Crystal; Space group; Case; Method; Remark; Result
Pd3Pt3Al8; P2/m; -; PBEsol; -; average DOS within approximately ±0.4 eV of the Fermi level 0.269 states/eV per atom
TaSeS; R-3m; -; rev-vdW-DF2; -; average DOS within approximately ±0.4 eV of the Fermi level 0.479 states/eV per atom
Ga2Sc3N5; C2/m; +3% biaxial strain in the (010) plane; r2SCAN; -; "length of lattice vector a 10.03 angstrom; b-axis lattice constant 4.367 angstrom; cell length c 7.041 angstrom; theoretical density 5.125 g cm⁻³; average nearest-neighbor distance 2.161 angstrom; shortest bond length from Sc to its first coordination sphere 2.184 angstrom"
PbSn2S3; P-3m1; -; PET-OMat-S (machine-learned potential); -; formation energy per atom -0.47 eV per atom
Ta2Ge; I4/mcm; -; PBEsol; -; average DOS within approximately ±0.2 eV of the Fermi level 0.585 states/eV per atom
CrRh2Pb; I4/mmm; -; r2SCAN; -; "average DOS within approximately ±0.4 eV of the Fermi level 0.555 states/eV per atom; largest on-site spin moment 3.386 μB"
calcium zirconium oxide; R-3c; -; r2SCAN; -; electron effective mass m* 0.73 m0
Cr2AgN; Pmmn; -; r2SCAN; not the ground state; magnetic moment per atom 0.70 Bohr magnetons per atom
ScPd2Cd; Fm-3m; -; PBEsol; -; "elastic stiffness coefficient c44 63.82 GPa; Voigt-Reuss-Hill Poisson ratio ν_VRH 0.426"
stannite Ag2ZnGeSe4; -; -; r2SCAN; -; calculated Eg^dir 0.194 eV
Ge3Bi2Te6; R-3m; +3.6% shear strain between [1-100] and [0001]; LDA; -; electron effective mass m* 0.10 m0
PtRh5Al6; Cmmm; -; PET-OMat-S (machine-learned potential); -; formation energy per atom -1.05 eV per atom